{"compound": "amorphous silicon oxyfluoride (SiOF) whose F atomic fraction is 7% (represented by Si₃₆F₈O₆₈)", "system": "reaction Si-F + HCl → Si-Cl + HF of one molecule with one Si-F bond, at one 1.58 Å bond picked for a low transition state, with the attacked Si bonded to F at 1.58, O at 1.60, O at 1.61 and O at 1.61 Å, and the leaving F to 1 Si, in the product", "method": "r2SCAN+rVV10", "remark": "the glass is a bond-switching model", "distance from the attacked Si to the molecule's Cl [Å]": 2.02}
{"compound": "hydrogenated a-SiC containing 42 atom % H (Si₄₀C₄₄H₆₀ supercell)", "system": "reaction Si-CH3 + HCl → Si-Cl + CH4 of one molecule with one Si-CH3 bond, at one 1.89 Å bond picked for a low product, with the attacked Si bonded to 4 C, and the leaving C to 3 H and 1 Si at angles of 104°, 109° and 122° to the bond, in the product", "method": "r2SCAN+rVV10", "remark": "the glass is a bond-switching model", "distance from the attacked Si to the molecule's Cl [Å]": 2.12}